DFT results

| crystal | case | functional | remark | thermochemical threshold energy at 0 K [eV] |
|---|---|---|---|---|
| the gas-phase ion-pair formation e⁻ + RuH2(CO)3 → RuH(CO)3⁺ + H⁻ + e⁻ | - | CCSD(T)//ωB97X-D3(BJ) | not checked against measurements | 9.46 |
| gas-phase ion-pair formation e⁻ + InMe(dmp) → In(dmp)⁺ + CH3⁻ + e⁻ | dmp: 3-dimethylaminopropyl | r²SCAN-D4//ωB97X-D3(BJ) | not checked against measurements | 7.49 |
| gas-phase DEA reaction VOBr3 + e⁻ → VBr3⁻ + O | - | ωB97M-V//ωB97X-D3(BJ) | not checked against measurements; unsure, as CCSD(T) disagrees | 1.75 |
| process SnF(NH2)(g) + e⁻ → Sn(NH2)(g) + F⁺(g) + 2e⁻ | - | B2GP-PLYP-D3(BJ)//ωB97X-D3(BJ) | not checked against measurements | 22.58 |
| the gas-phase dissociative electron attachment e⁻ + Zr(NH2)3 → Zr(NH2)2⁻ + NH2 | - | ωB97M-V//ωB97X-D3(BJ) | not checked against measurements | 4.00 |
| H⁻ + Al(OSiH3)⁺ ion-pair channel of gas-phase AlH(OSiH3) under electron impact | - | CCSD(T)//ωB97X-D3(BJ) | not checked against measurements | 9.60 |
| gas-phase ion-pair formation e⁻ + CS → C⁻ + S⁺ + e⁻ | - | PBE0-D3(BJ)//ωB97X-D3(BJ) | not checked against measurements | 16.20 |
| H⁻ formation from gaseous SiH2(C2H4) by electron-induced ion-pair dissociation, leaving a rearranged SiH(C2H4)⁺ fragment | - | PBE0-D3(BJ)//ωB97X-D3(BJ) | not checked against measurements | 10.02 |